When Se<sub>4</sub>TaW (Pmma, orthorhombic) is calculated with DFT-HSE06, the computed band gap is 0.00 eV.

We ran DFT-PBEsol on CsKAs2F8 (C2) and found that its mean electron mass is 1.77 m_e.

When the (10-10) surface of ZrNiAuAl (P-3m1) (7.4 Å film) is calculated with DFT-HSE06, the density of states within about 0.2 eV of the Fermi level is 0.520 states/eV per atom.

We ran DFT-PBEsol on the (010) surface of Nb2WTiO8 (Cmmm) (3.4 Å film) and found that its work function is 5.42 eV.

We ran PET-MAD-S 1.6 (machine-learned potential) on CuIn<sub>2</sub>Pd<sub>3</sub> (P4/mmm, tetragonal) and found that its energy of formation is -0.44 eV/atom.

We ran DFT-PBEsol on AlLa<sub>2</sub>Rh<sub>3</sub>Si<sub>4</sub> (P-4m2, tetragonal) and found that its density of states within about 0.4 eV of the Fermi level is 0.573 states/eV per atom.

When a neutral Pt vacancy (next to 2 Mo, 6 Ni and 4 Pt) in MoPt6Ni5 (Cmmm) (36-atom cell, from the pure elements) is calculated with PET-OMat-S (machine-learned potential), the defect formation energy is 1.66 eV.

We ran DFT-HSE06 on a (100) film of CdCoOS (≈11-Å-thick layer with the outermost Cd substituted by Ca, indices in the ordered crystal's lattice basis) (remark: doubtful: the cells may differ in a second way, such as a distortion that only some of them made, so their differences needn't come from the stated change) and found that its computed band gap is 1.39 eV.

We ran DFT-HSE06 on a titanium substitutional on germanium in germanium disulfide (GeS<sub>2</sub>) (I-42d, tetragonal) (1 out of 10) and found that its computed widest gap near the Fermi level is 2.778 eV and its computed gap between filled and empty levels is 2.778 eV. In the lab, undoped GeS2 (amorphous) shows an optical gap of 3.2 eV (298 K, approximate).

We ran HSE06+D3 on an ultrathin sheet of HBiSe2O6 (Cc, #9) (2-layer) and found that its computed band gap is 4.79 eV.

When ClCsHRb (R3m, rhombohedral) is calculated with DFT-HSE06, the energy of formation is -1.11 eV/atom.

When K<sub>2</sub>MgSSe<sub>3</sub>Zr (Pm, monoclinic) is calculated with PET-MAD-S 1.6 (machine-learned potential), the energy of formation is -1.62 eV/atom.